DFT results

compound, symmetry, system, theory, remark, result
Sc3PtNi2, P4/mmm, -, HISS, -, calculated band gap 0.00 eV
CoNi2Cu, I4/mmm, "(100) slab, 5.2 Å film", PBEsol+SOC, -, net magnetic moment 0.78 μB/atom
Pb3SeTe2, P-1, "neutral Te self-interstitial (Te_i), 24-atom cell, from the pure elements", HSE, doubtful: it includes the strain energy of another functional's geometry, formation energy 2.60 eV
stannite Cu2CdSnS4, I-42m, -, HSE, -, calculated gap between filled and empty levels 1.112 eV
Al5P2AsSb2, Imm2, "neutral As on the P site (As_P), 70-atom cell", HSE, -, calculated widest gap near the Fermi level 1.329 eV; calculated gap between filled and empty levels 1.329 eV
EuHg, Pm-3m, "(110) slab, 8.1 Å film", GGA-PBEsol, -, spin polarisation near the Fermi level 49.29 %; largest spin moment on one atom 6.928 μB
Rh2B, Pnma, "(010) slab, 5.7 Å film", r²SCAN+D3(BJ), -, work function 4.94 eV
Sc3SiS2, C2/m, "Ti substituting for Sc (Ti_Sc) (site 1 of 2), 1 in 15", OFR2, -, density of states within about 0.4 eV of the Fermi level 0.368 states/eV per atom